Calculated properties

r2SCAN+rVV10 run on clean C54-TiSi2(001), reaction AcOH → OAc* + H* (by O-H scission, with further changes of bonds; AcOH = acetic acid), simulation cell cross-section 1.57 nm² (remark: other bonds change too; the slab has a lower form) finished: O-H distance at the transition state (a bond that the reaction breaks) = 1.35 Å, lower bound on the transition state's imaginary frequency = 1269 cm-1, zero-point correction to the transition-state energy (relative to the separated reactants) = -0.15 eV
ωB97M-V//r2SCAN+rVV10 run on F-terminated α-Al2O3(0001) (15.3 F/nm²), reaction Al* + DME(g) → Al(DME)* (DME = 1,2-dimethoxyethane) at a top Al atom (originally bonded to 3 O and 3 F), 1.37 nm^2 surface supercell (remark: not checked against measurements; a state may be metastable) finished: reaction energy of the ligand's uptake = 0.01 eV
r²SCAN run on amorphous InGaZnO4 with a low mass density of 5.24 g cm⁻³, 14 non-hydroxyl O atoms (those within 4 Å of the defect) at an O vacancy holding two H (charge +2; as one H on metal and a hydroxyl; the missing O was bonded to 2 In and 1 Ga; nearest metals Ga at 1.8 Å, In at 2.3 Å, In at 2.4 Å, Ga at 3.2 Å and In at 3.4 Å) (remark: not checked against measurements; a learned potential made the glass; without the cell's charged background, about 0.2 eV higher per unit of positive charge) finished: mean initial-state O 1s binding-energy shift (relative to the same atoms without the defect) = 0.35 eV
DD-PBE0 on HSE06 geometries run on α-quartz SiO2, As–vacancy complex (As_{Si}–V_{Si}), charge 0, spin 1/2, about C1 symmetry, nucleus: Si with 4 O at 1.60 to 1.62 Å, 3.6 Å from the atom with the most spin (remark: the isotropic part lacks core polarization) finished: isotropic ²⁹Si hyperfine coupling a = -0.14 MHz, axial ²⁹Si hyperfine coupling b (A∥ = a + 2b) = -0.30 MHz
PBEsol run on rutile TiO2 with 1 Zr for Ti in 8 formula units, (001) film at 0% biaxial strain, space group C2/m, the ideal rutile cell's axes a ≤ b (remark: the same calculation in PBEsol on the r2SCAN+rVV10 structure missed its lab check) finished: optical permittivity along a = 6.72, optical permittivity along b = 6.72, optical permittivity along c = 8.09
r²SCAN run on In-Ga-Zn oxide (amorphous, 4:1:1 metal atomic ratio), O atom (bonded to 4 In; 2.94 Å from the defect) at an O vacancy holding one H (charge +1; as H on metal; the missing O was bonded to 2 In and 1 Ga; nearest metals In at 2.0 Å, In at 2.2 Å, Ga at 2.9 Å, In at 3.3 Å and In at 3.9 Å) (remark: not checked against measurements; a learned potential made the glass; includes a lasting rearrangement of the glass; without the cell's charged background, about 0.2 eV higher per unit of positive charge; with the core hole its sign may differ) finished: initial-state O 1s binding-energy shift (relative to its element's mean in the defect-free film) = 0.75 eV, initial-state O 1s binding-energy shift (relative to the same atom without the defect) = 0.06 eV
r²SCAN run on H interstitial in a TaN(001)/amorphous HfO2/TaN(001) stack, 2.1 Å from the outermost electrode layer at interface 1, areal density 8.0×10¹³ cm⁻² (remark: one site in one model; another form of the defect shifts it differently; only its sign was checked against measurements) finished: shift of the electron barrier (positive if the effective work function rises) = 0.11 eV
r2SCAN-D4/SMD//B3LYP-D4 with no outer waters run on the aqueous equilibrium [Pd(H2O)4]²⁺ + C2H3O2⁻ ⇌ [Pd(C2H3O2)(H2O)3]⁺ + H2O, ligand, in any protonation state: acetate (remark: the same calculation in ωB97M-V/SMD missed its lab check; the method's mean absolute error on like measurements is 8.8 log units) finished: log10 of the binding constant at 25 °C = 17.5
r2SCAN on HSE06 geometries run on Si, Sn–N complex (Sn_{Si}–N_{i}), charge 0, spin 1/2, about Cs symmetry, nucleus: Si with 1 N at 1.76 Å and 3 Si at 2.33 to 2.44 Å, 3.05 Å from the atom with the most spin (remark: sensitive to the k-mesh) finished: net spin on the atom (in its Voronoi cell) = 0.011 electrons
PBEsol run on P42/nmc ZrO2 containing 6.25% uncompensated V_O per O site, Zr32O60 cell at its equilibrium lattice parameters (remark: not checked against measurements) finished: calculated band gap (counting any defect levels) = 0.70 eV
r2SCAN + Landauer transport run on Al solute at the fcc Ir Σ5 (001) twist boundary, occupying Ir lattice sites, 1.35 solutes per nm² (remark: this method missed its lab check on pure metals' clean boundaries; may not be converged) finished: specific resistance added to the clean boundary's = 0.046 fΩ m², specific resistance = 0.650 fΩ m², mean electron reflection probability = 56.9 %, Landauer conductance per area = 0.8745 ×10¹⁵ S/m²
LAK run on BaPtSi (P213), r2SCAN-optimized geometry finished: mean Fermi velocity = 5.40 ×10⁵ m/s